First-principles data

At the rigid-ion Morse (force field) level, TiCa2SiO6 [P4/mmm] (uniaxial [110] strain of +0.5%) shows a strain energy per atom of 0.235 meV/atom and a σ (uniaxial, tension positive) of 1.419 GPa.
According to PBE+D3(BJ), GaIn2P2Sb [P3m1] (+1.5% shear deformation between [0001] and [11-20]) has a strain energy per atom of 0.445 meV/atom and a shear stress τ of 0.353 GPa.
At the MACE-MPA-0 (machine-learned potential) level, VHf2N3 [P2/m] ((001) plane strained biaxially by -2.4%) shows a strain energy per atom of 15.98 meV/atom and a direction-averaged in-plane stress σip (positive for tension) of -9.882 GPa.
At the PBE level, TiZr2HfO8 [I-4] ((110) plane strained biaxially by +0.5%) shows a strain energy per atom of 0.120 meV/atom and a direction-averaged in-plane stress σip (positive for tension) of 0.437 GPa.
According to MACE-MPA-0+D3(BJ) (machine-learned potential), TiSiC2 [P3m1] (under biaxial strain of +3% in the (0001) plane, other dimensions fixed) has a strain energy per atom of 27.27 meV/atom and a direction-averaged in-plane stress σip (positive for tension) of 11.65 GPa.
According to PET-OMAD-S (machine-learned potential), TaO2F [P4/mmm] (uniaxial [110] strain of -0.75%) has a strain energy per atom of 0.522 meV/atom and a σ (uniaxial, tension positive) of -1.497 GPa.
According to MACE-MPA-0 (machine-learned potential), ZrHfO4 [P-4m2] ((001) plane strained biaxially by +1.2%) has a strain energy per atom of 5.496 meV/atom and a direction-averaged in-plane stress σip (positive for tension) of 6.261 GPa.
According to PET-OMat-S (machine-learned potential), PdCo6 [C2/m] (under biaxial strain of +2.4% in the (001) plane, other dimensions fixed) has a strain energy per atom of 16.48 meV/atom and a direction-averaged in-plane stress σip (positive for tension) of 9.093 GPa.
According to PET-OMat-S+D3(BJ) (machine-learned potential), litharge (PbO) ((001) plane strained biaxially by -1%) has a strain energy per atom of 1.461 meV/atom and a direction-averaged in-plane stress σip (positive for tension) of -1.194 GPa.
At the PBEsol level, ZnMgO2 [P3m1] (under biaxial strain of +3% in the (11-20) plane, other dimensions fixed) shows a strain energy per atom of 17.55 meV/atom and a direction-averaged in-plane stress σip (positive for tension) of 7.755 GPa.
At the SevenNet-0 (machine-learned potential) level, Ru3PbO8 [Cmmm] ((001) plane strained biaxially by -1.5%) shows a strain energy per atom of 3.376 meV/atom and a direction-averaged in-plane stress σip (positive for tension) of -3.100 GPa.
According to PBEsol, α-Ti2O3 ((10-10) plane strained biaxially by +1%) has a strain energy per atom of 2.158 meV/atom and a direction-averaged in-plane stress σip (positive for tension) of 3.363 GPa.